Computed values

Within DFT (r2SCAN), Ba2AgGa4Al3 [P-4m2] is found to have a bulk modulus B of 55 GPa.
Within DFT (r2SCAN), Pr<sub>2</sub>SiO<sub>4</sub>CN<sub>2</sub> [P-1] is found to have a bulk modulus B of 101 GPa.
Within DFT (r2SCAN), InPt<sub>2</sub>Sb [P-6m2] is found to have a bulk modulus B of 141 GPa.
Ca2Ir4Ge3Sb [P-4m2] was studied in DFT (r2SCAN), where its bulk modulus B equals 143 GPa.